Calculated properties

Crystal  System  Theory  Remark  E_initial w.r.t. isolated dangling bond (q = 0) + H2(g) + hole at the Si0.5Ge0.5 VB edge [eV]  E_saddle w.r.t. isolated dangling bond (q = 0) + H2(g) + hole at the Si0.5Ge0.5 VB edge [eV]  Relative energy of the final state (zero = isolated neutral dangling bond + H2 gas + hole at EV of Si0.5Ge0.5) [eV]
a Ge dangling bond (backed by two Si and one Ge) near the interface of SiO2 on relaxed Si0.5Ge0.5(001)  0.5 Å into the Si0.5Ge0.5 from interface 2, total charge +1, reaction: Ge-H + H on an anion → bare Ge + H2  r²SCAN  one path at one site in one model; the same calculation in HSE06 missed its lab check  0.43  0.94  0.67